Computed values

Crystal & Space group & System & Functional & Remark & Total-energy difference E − E_I4/mmm [meV atom⁻¹] \\
\hline
CsAgO & I4/mmm & input structure in space group I4/m & revPBE & doubtful: it includes the strain energy of another functional's geometry & -0.23 \\
Ta₂O₅ & Pbam & - & PET-OMat-S (machine-learned potential) & - & -56.03 \\
RbAgO & I4/mmm & started as I-4m2 & WC & doubtful: it includes the strain energy of another functional's geometry & 0.01 \\